Computed values

At the RPBE level, a 4-atom Ti cluster on Al(111) (lowest form found, unreacted with the surface) (remark: the same calculation in r2SCAN+rVV10 missed its lab check) shows a binding energy per atom relative to isolated adatoms (positive = bound) of 0.93 eV, an adatom detachment energy (one atom, final state an isolated adatom) of 1.04 eV, a formation energy per atom relative to the bulk metal of 0.91 eV and a per-atom atomisation energy of the adsorbed cluster into gas-phase atoms, leaving the clean slab of 3.90 eV. According to PBEsol on rescaled r²SCAN geometries (VASP), interstitial Ag at the coherent twin boundary on (111) in Ge [Fd-3m] (charge +1) (remark: not checked against measurements) has a segregation energy for the most stable site in the planar fault, with negative values meaning binding of -0.167 eV. According to scalar-relativistic MP2, an isolated neutral B–Kr atom pair (lowest-energy state found, with respect to the isolated atoms) (remark: not checked against measurements) has an interatomic potential at 1.5 Å of 5.842 eV, an interatomic potential at 1.6 Å of 4.128 eV, an interatomic potential at 1.8 Å of 2.214 eV, an interatomic potential at 2 Å of 1.258 eV, an interatomic potential at 2.2 Å of 0.719 eV and an interatomic potential at 2.4 Å of 0.396 eV. At the DFT-r2SCAN level, RhTiSi [Pnma, orthorhombic] (r2SCAN-relaxed structure, b < a < c) shows a G/A (ballistic) across (111) of 0.489 ×10¹⁵ S/m². At the r²SCAN on HSE06 geometries level, F at the O position in ordered Hf0.5Zr0.5O2 [Pc, monoclinic] (polar orthorhombic phase, Hf and Zr in alternate (001) planes, charge 0, spin 1/2, on the O site with 1 Hf and 2 Zr at a mean 2.11 Å, about C1 symmetry, nucleus: O with 2 Zr at 2.01 to 2.21 Å and 1 Hf at 2.09 Å, 2.21 Å from the atom with the most spin) (remark: in a test radical the isotropic part was over 25% off the all-electron value) shows a ¹⁷O isotropic hyperfine coupling constant of -7.81 MHz and an anisotropic part b of the ¹⁷O hyperfine interaction (A∥ = a_iso + 2b) of -3.43 MHz. According to r²SCAN+rVV10, HfCl4 adsorbed on clean Ta(110) (surface cell area 1.23 nm²) has a closest approach of the molecule's Hf to any surface Ta atom of 2.58 angstrom, a closest approach of the molecule's Cl to any surface Ta atom of 2.56 angstrom, a maximum Hf-Cl bond elongation upon adsorption of 13 % and a Q_Bader(adsorbate) of -1.26 e. At the r²SCAN+rVV10//rev-vdW-DF2 level, the reaction CH* → C* + H* on Si-terminated C49-TiSi2(021) (axes a < c < b) (remark: not checked against measurements) shows a reaction energy at infinite separation of the adsorbed species of 0.19 eV. At the detailed balance with unit sticking on optB88-vdW//rev-vdW-DF2 level, Si3H8(ads) on Ti5Si3(0001) with Si/Ti termination (remark: the same calculation in rev-vdW-DF2 missed its lab check on binding energies; the program warned about an electronic state) shows a log10 of the thermal desorption rate constant k_des in s⁻¹ at 200 °C of -8.5, a log10 of the thermal desorption rate constant k_des in s⁻¹ at 300 °C of -3.9 and a log10 of the thermal desorption rate constant k_des in s⁻¹ at 400 °C of -0.7. At the B2GP-PLYP-D3(BJ)//ωB97X-D3(BJ) level, the reaction CF3CN(g) + e⁻ → CF2CN(g) + F⁻(g) (parent molecule: trifluoroacetonitrile) (remark: not checked against measurements) shows a thermochemical threshold at 0 K of 1.61 eV. According to transition-state theory on r²SCAN-D4//PBE0-D3(BJ), the gas-phase reaction GaMe2(OiPr) + NH3 → GaMe2(NH2) + iPrOH (remark: not checked against measurements; the saddle lies below the separated products; the reactants first form a complex; the barrier from the reactants' complex may be much higher) has a log10(k′/s⁻¹), with k′ the pseudo-first-order rate constant at 100 Pa co-reactant and 200 °C of 4.5, a log10(k′/s⁻¹), with k′ the pseudo-first-order rate constant at 100 Pa co-reactant and 300 °C of 4.1 and a log10(k′/s⁻¹), with k′ the pseudo-first-order rate constant at 100 Pa co-reactant and 400 °C of 3.8. According to harmonic transition-state theory on r²SCAN+rVV10//rev-vdW-DF2, the reaction CH3CH(CH3)CH(CH3)CH3* → CH3CH(CH3)C(CH3)CH3* + H* on Ru(0001) (remark: the same calculation in rev-vdW-DF2 missed its lab check on barriers) has a base-10 logarithm of the forward reaction rate constant in s⁻¹ at 200 °C of 5.4, a base-10 logarithm of the forward reaction rate constant in s⁻¹ at 300 °C of 6.6, a base-10 logarithm of the forward reaction rate constant in s⁻¹ at 400 °C of 7.4, a log10 of the reverse rate constant in s⁻¹ at 300 °C, per site at unit coverages of 6.1 and a log10 of the reactive sticking probability at 300 °C of -1.6. According to HSE06 on r²SCAN geometries, a Zn atom (neighbours O at 1.91, 1.98 and 2.05 Å; nearest metal Zn at 2.81 Å; 2.03 Å from the defect) with the most spin in its sphere at an O vacancy holding one H (charge 0; as H on metal; the missing O was bonded to 5 Zn; nearest metals Zn at 2.0 Å, Zn at 2.2 Å, Zn at 2.2 Å, Zn at 2.4 Å and Zn at 2.4 Å) in amorphous Ga-Zn oxide (Ga:Zn = 1:5) (remark: a learned potential made the glass; it may ionize in a larger cell; this form is never the stable one in HSE06) has a site-projected s spin magnetisation (PAW sphere) of 0.079 electrons, a p-projected spin density integrated over the atomic PAW sphere of 0.058 electrons and an atomic d spin population ρd within the PAW radius of 0.007 electrons.